Crystal; System; Method; Remark; Result
bare (001) surface of monoclinic HfO2; "surface Hf atom (bonded to H and 6 O; 1.1 Å below the adsorbate-free surface's top heavy atom) beside reacted trisilylamine (split into H8NSi3 (on Hf and O) and H (on Hf)), coverage 0.95 per nm²"; r2SCAN ΔSCF on r2SCAN+rVV10 geometries; "its lab check passed, but had no case like this; the surface is metastable, as it has a lower form; other products may be lower; less sure for a transition metal in a compound"; "ΔEB(Hf 4f7/2) relative to the substrate line 0.00 eV; initial-state term of ΔEB(Hf 4f7/2) relative to the substrate line -0.04 eV; final-state (screening) contribution to the Hf 4f7/2 binding energy shift from the substrate line 0.04 eV"
GaN(10-10), with one F on each top Ga and one H on each top N; "Hf atom (in Cl4Hf; bonded to 4 Cl, and to 2 F of the surface) of reacted HfCl4 (turned into Cl4FHf (with F from the slab, on F and Ga)), coverage 1.01 per nm²"; r2SCAN ΔSCF on r2SCAN+rVV10 geometries; "not checked against measurements; other products may be lower; less sure for a transition metal in a compound"; "ΔBE(Hf 4f7/2) vs. gas-phase HfCl4 (reference Hf bonded to 4 Cl) -1.22 eV; Hf 4f7/2 XPS shift due to initial-state effects, relative to Hf with 4 bonded Cl neighbors in HfCl4 vapor -0.33 eV; screening contribution to the Hf 4f7/2 binding energy shift with respect to Hf bound to 4 Cl atoms in gaseous HfCl4 -0.89 eV"
Cl-terminated Si0.5Ge0.5(100)-(2×1) (one Cl per dimer atom); Hf atom (bonded to 4 N, and to Cl of the surface) of intact adsorbed Hf(NMe2)4, coverage 0.82 per nm²; HSE06 ΔSCF on r2SCAN+rVV10 geometries; "not checked against measurements; one random arrangement of the alloy; at best metastable, as a reacted form is lower; less sure for a transition metal in a compound"; BE(Hf 4f7/2) − BE(Hf 4f7/2, Hf bonded to 4 N in gaseous Hf(NMe2)4) 0.92 eV
amorphous SiO2 with 4.1 F atoms/nm²; Hf atom (bonded to 4 O, and to O of the surface) of intact adsorbed Hf(OMe)4, coverage 0.69 per nm²; PBEsol ΔSCF on r2SCAN+rVV10 geometries; "not checked against measurements; one small patch, and a learned potential made the glass; the surface is metastable, as it has a lower form; at best metastable, as a reacted form is lower; less sure for a transition metal in a compound"; Hf 4f7/2 CLS vs. Hf bonded to 4 O in the free Hf(OMe)4 molecule 0.94 eV
bare diamond(100), with symmetric dimers (2×1); "Hf atom (in C8H23HfN4; bonded to 4 N, and to C of the surface) of reacted Hf(NMe2)4 (split into C8H23HfN4 (on C) and H (on C)), coverage 0.99 per nm²"; r2SCAN ΔSCF on r2SCAN+rVV10 geometries; "not checked against measurements; other products may be lower; less sure for a transition metal in a compound"; "BE(Hf 4f7/2) − BE(Hf 4f7/2, Hf bonded to 4 N in gaseous Hf(NMe2)4) 0.46 eV; initial-state component of the Hf 4f7/2 CLS relative to Hf bonded to 4 N in gaseous TDMAH 1.66 eV; final-state (screening) contribution to the Hf 4f7/2 core-level shift relative to Hf bonded to 4 N in gaseous Hf(NMe2)4 -1.20 eV"
hydroxylated monoclinic ZrO2(-111) surface (4.5 bridging OH/nm²); Hf atom (bonded to 4 F, and to 2 O of the surface) of intact adsorbed HfF4, coverage 0.75 per nm²; r2SCAN ΔSCF on r2SCAN+rVV10 geometries; "not checked against measurements; a bond of the surface opens; less sure for a transition metal in a compound"; "ΔBE(Hf 4f7/2) vs. gas-phase HfF4 (reference Hf bonded to 4 F) -3.11 eV; Hf 4f7/2 XPS shift due to initial-state effects, relative to Hf with 4 bonded F neighbors in HfF4 vapor -1.21 eV; screening contribution to the Hf 4f7/2 binding energy shift with respect to Hf bound to 4 F atoms in gaseous HfF4 -1.90 eV"
bare β-Si3N4(0001); Hf atom (bonded to 4 N, and to 3 N of the surface) of intact adsorbed Hf(NEtMe)4, coverage 0.67 per nm²; PBEsol ΔSCF on r2SCAN+rVV10 geometries; "not checked against measurements; the surface is metastable, as it has a lower form; partly dissociated, with a bond stretched by over 18%; less sure, as electrons probably drifted into a level that the hole pulls down; less sure for a transition metal in a compound"; Hf 4f7/2 core-level shift with respect to Hf bound to 4 N in gas-phase TEMAH 1.89 eV
Mo(110) (clean surface); Hf atom (bonded to 4 O, and to Mo of the surface) of intact adsorbed Hf(OiPr)4, coverage 0.65 per nm²; r2SCAN ΔSCF on r2SCAN+rVV10 geometries; "not checked against measurements; less sure for a transition metal in a compound"; "core-level Hf 4f7/2 binding-energy shift (relative to Hf bonded to 4 O in gaseous Hf(OiPr)4, after adding the adsorbate-free surface's work function) -1.27 eV; initial-state part of the Hf 4f7/2 shift (relative to Hf bonded to 4 O in gaseous Hf(OiPr)4, after adding the adsorbate-free surface's work function) 1.59 eV; final-state (screening) part of the Hf 4f7/2 shift (relative to Hf bonded to 4 O in gaseous Hf(OiPr)4, after adding the adsorbate-free surface's work function) -2.86 eV"